Computed values

r²SCAN+rVV10 gives a surface Ir atom (bonded to 9 Ir, and to Br of the adsorbate; 0.1 Å above the adsorbate-free surface's top heavy atom; one of 5 alike) beside reacted SiBr4 (split into Br2Si (on Ir) and 2 × Br (on Ir)) on bare Ir(111) (coverage 0.98 per nm²) (remark: other products may be lower) a minimum bond distance r_min(Ir–Ir) of 2.69 Å, a max. Ir-Ir bond distance of 2.80 Å and an interatomic distance of the Ir-Br bond (substrate to adsorbate) of 2.62 Å.